ScGa2Al3N6 (P3m1) / r²SCAN / cell parameter a 3.190 Å / lattice parameter c 15.48 Å
hexagonal InPd2Sb (P-6m2), magnesium at the indium position (MgIn), substitution level 1/8 / r²SCAN / cell parameter a 4.100 Å / lattice parameter c 5.536 Å / average nearest-neighbor distance at the 6-coordinate dopant site 2.767 Å / lattice volume change on a per-atom basis -0.375 %
tetragonal CSc5Se4 (I4/m), chlorine at the selenium position (ClSe), substitution level 1/12 / r²SCAN / cell parameter a 8.464 Å / lattice parameter c 5.294 Å / average nearest-neighbor distance at the 6-coordinate dopant site 2.820 Å / lattice volume change on a per-atom basis -0.336 %
hexagonal Be2Hf (P6/mmm) / r²SCAN / cell parameter a 3.780 Å / lattice parameter c 3.167 Å; vs experiment: a = 3.783, c = 3.163 Å (AlB2 type, X-ray diffraction)
hexagonal AuCu2Hf3Zn3 (P-62m) / r²SCAN / cell parameter a 6.941 Å / lattice parameter c 3.533 Å / crystal density 11.89 g cm⁻³ / avg. NN distance rNN 2.613 Å / minimum nearest-neighbour distance 2.533 Å
tetragonal ZrSe2 (zirconium diselenide) (P4/nmm) / r²SCAN / cell parameter a 4.301 Å / lattice parameter c 7.077 Å
AuCuIn2Te4 (C2) / r²SCAN / cell parameter a 8.953 Å / cell parameter along the b axis 12.68 Å / lattice parameter c 6.330 Å / crystal density 6.540 g cm⁻³ / avg. NN distance rNN 2.665 Å / average bond length from In to its 4 closest atoms 2.830 Å
triclinic C6Ge2Si5Sn3 (P1) / r²SCAN / cell parameter a 3.379 Å / cell parameter along the b axis 6.073 Å / lattice parameter c 11.94 Å
NbCr4Ga (F-43m) / r²SCAN / cell parameter a 6.794 Å
trigonal Co8MoNb3 (P3m1), copper at the cobalt position (CuCo) (site 4 of 4), x_Cu = 4.17% / r²SCAN / cell parameter a 4.773 Å / lattice parameter c 7.820 Å / average nearest-neighbor distance at the 6-coordinate dopant site 2.420 Å / lattice volume change on a per-atom basis 0.238 %
triclinic ordered Zr0.6Ti0.4S2 (P-1), bromine at the sulfur position (BrS) (site 2 of 5), substitution level 1/20 / r2SCAN+D3(BJ) / cell parameter a 3.579 Å / cell parameter along the b axis 6.880 Å / lattice parameter c 13.68 Å / average nearest-neighbor distance at the 3-coordinate dopant site 2.777 Å / lattice volume change on a per-atom basis 1.360 %
tetragonal AsBiCa2 (P4/mmm), tin at the bismuth position (SnBi), substitution level 1/8 / r²SCAN / cell parameter a 3.571 Å / lattice parameter c 8.442 Å / average nearest-neighbor distance at the 12-coordinate dopant site 3.506 Å / lattice volume change on a per-atom basis -0.602 %
orthorhombic Ag2GeS2Te (Imm2) / HSE / cell parameter a 4.136 Å / cell parameter along the b axis 12.06 Å / lattice parameter c 6.147 Å / crystal density 5.198 g cm⁻³ / avg. NN distance rNN 2.391 Å / minimum nearest-neighbour distance 2.194 Å
monoclinic Br5Li2Mn (Cm), nickel at the manganese position (NiMn), substitution level 1/4 / HSE / cell parameter a 10.58 Å / cell parameter along the b axis 8.707 Å / lattice parameter c 6.230 Å / average nearest-neighbor distance at the 5-coordinate dopant site 2.398 Å / lattice volume change on a per-atom basis -1.277 %
TiMoN (P4/nmm) / r²SCAN / cell parameter a 3.055 Å / lattice parameter c 7.585 Å / crystal density 7.405 g cm⁻³ / avg. NN distance rNN 2.068 Å / average bond length from Ti to its 5 closest atoms 2.140 Å
Li2ZrF6 (P-31m) / r²SCAN / cell parameter a 4.951 Å / lattice parameter c 4.641 Å / crystal density 3.692 g cm⁻³ / avg. NN distance rNN 2.007 Å / minimum nearest-neighbour distance 2.005 Å; vs experiment: a = 4.97, c = 4.66 Å
tetragonal ordered Sc3In0.5Ga0.5 (P4/mmm), silicon at the gallium position (SiGa), substitution level 1/4 / r²SCAN / cell parameter a 4.456 Å / lattice parameter c 8.826 Å / average nearest-neighbor distance at the 12-coordinate dopant site 3.041 Å / lattice volume change on a per-atom basis -0.683 %
cubic Al2CTa3 (P4_132), lead at the aluminum position (PbAl), substitution level 1/8 / r²SCAN / cell parameter a 7.100 Å / average nearest-neighbor distance at the 12-coordinate dopant site 2.945 Å / lattice volume change on a per-atom basis 1.746 %
ZrNiSi (P63mc) / GGA-PBEsol / cell parameter a 3.999 Å / lattice parameter c 6.464 Å / crystal density 6.603 g cm⁻³ / avg. NN distance rNN 2.445 Å / minimum nearest-neighbour distance 2.370 Å
Cd2InSbO6 (R3) / r²SCAN / cell parameter a 5.561 Å / lattice parameter c 14.11 Å
monoclinic SrTeO3 (strontium tellurite) (P2_1/c), phosphorus at the oxygen position (PO) (site 3 of 3), substitution level 1/24 / r²SCAN / cell parameter a 6.974 Å / cell parameter along the b axis 7.163 Å / lattice parameter c 8.835 Å / average nearest-neighbor distance at the doped site 2.402 Å / lattice volume change on a per-atom basis 4.273 %
orthorhombic iron disilicide, fluorine at the silicon position (FSi) (site 1 of 2), substitution level 1/16 / GGA-PBEsol / cell parameter a 9.780 Å / cell parameter along the b axis 7.768 Å / lattice parameter c 7.721 Å / average nearest-neighbor distance at the 9-coordinate dopant site 2.504 Å / lattice volume change on a per-atom basis 0.415 %
trigonal CaP2Zn2 (P-3m1), tellurium at the phosphorus position (TeP), substitution level 1/12 / r²SCAN / cell parameter a 4.086 Å / lattice parameter c 6.815 Å / average nearest-neighbor distance at the 4-coordinate dopant site 2.786 Å / lattice volume change on a per-atom basis 3.498 %
zinc-blende ZnS (F-43m), silver at the zinc position (AgZn), substitution level 1/27 / r²SCAN / cell parameter a 5.400 Å / average nearest-neighbor distance at the 4-coordinate dopant site 2.469 Å / lattice volume change on a per-atom basis 0.580 %